Calculated properties

crystal; case; functional; remark; result
zincblende InP; arsenic replacing indium (AsIn), μ_tot(q = +2) = 0 μB, μ_tot(q = +1) = 1 μB; HSE06 + one-dimensional multiphonon theory; "other routes probably dominate; such values missed their lab check badly, and real capture can be far faster"; "hole trapping cross-section at room temperature, direct multiphonon mechanism, trap charge +1 before capture 6.8e-20 cm²; hole trapping cross-section at 150 K, direct multiphonon mechanism, trap charge +1 before capture 5.3e-21 cm²; hole trapping cross-section at 450 K, direct multiphonon mechanism, trap charge +1 before capture 2.7e-19 cm²; hole trapping coefficient at room temperature via direct multiphonon emission, trap charge state +1 prior to capture 9.6e-13 cm³/s; thermal activation energy of σp near 300 K, hole capture by the defect in charge state +1 0.10 eV"
anatase TiO₂; iron replacing titanium (FeTi), μ_tot(q = 0) = 4 μB, μ_tot(q = -1) = 5 μB; HSE06 + one-dimensional multiphonon theory; "other routes probably dominate; depends on where the coupling is taken; such values missed their lab check badly, and real capture can be far faster"; "direct non-radiative multiphonon capture cross-section for electrons at room temperature, defect initially in charge state 0 2.5e-20 cm²; direct non-radiative multiphonon capture cross-section for electrons at 150 K, defect initially in charge state 0 1.2e-20 cm²; direct non-radiative multiphonon capture cross-section for electrons at 450 K, defect initially in charge state 0 6.9e-20 cm²; Cn (300 K, direct multiphonon capture, defect charge q = 0 before capture) 3.2e-13 cm³/s; thermal activation energy of σn near 300 K, electron capture at q = 0 0.05 eV"